Calculated properties

We ran GGA-PBE on trigonal Cs₄Cu₆Te₅ in P31m, trigonal (+1.6% (112̄0) biaxial strain) and found that its strain normal to the (11-20) plane is -2.527 %. We ran WC on tetragonal Fe₂PdZn in P4/mmm, tetragonal (remark: not the ground state; doubtful: the average over energy may be far from the value at the Fermi level itself, and can even change the other way) and found that its density of states within about 0.4 eV of the Fermi level is 1.279 states/eV per atom. We ran PET-OMat-S (machine-learned potential) on AuAlSe2 in R3m and found that its bulk modulus is 25 GPa. We ran r2SCAN+D3(BJ)-ATM on monoclinic Cd₂Zn₄S₃Te₃ in Cm, monoclinic (+1% (001) biaxial strain) and found that its mean electron mass is 0.14 m_e. When monoclinic IrPdGe₂ in P2₁, monoclinic is calculated with LDA, the volume is 14.7 Å³/atom. When cubic Cs₂RbBiF₆ in Fm3̄m, cubic is calculated with GGA-PBEsol, the calculated band gap is 4.69 eV. We ran GGA-PBE on orthorhombic ordered Ge₀.₅Si₀.₅O₂ in P2₁2₁2, orthorhombic and found that its volume is 8.7 Å³/atom. When GaVSn2 in R3m is calculated with LDA, the energy of formation is 0.26 eV/atom.